Calculations on a Sc2OSSe(11-20) slab (space group P63mc, No. 186) (3.6 Å film) with DFT (LDA) (remark: doubtful: it includes the strain energy of another functional's geometry) yield a specific surface energy of 0.90 J m-2.